First-principles data

* bare Pt(111), surface Pt atom (bonded to 9 Pt, and to C of the adsorbate; 0.3 Å above the adsorbate-free surface's top heavy atom) beside the adsorbed product of the step SiMe3* → SiMe2* + Me* (earlier: SiMe3(NMe2) dissociates at its bond to NMe2), coverage 0.94 per nm²: RPBE ΔSCF on r2SCAN+rVV10 geometries (remark: its lab check passed, but had no case like this; the program warned about the relaxation's electronic state; the product may have lower forms) core-level Pt 4f7/2 binding energy (from the Fermi level, calibrated to one measured line) 71.47 eV, core-level Pt 4f7/2 binding-energy shift (relative to the substrate's own line) 0.41 eV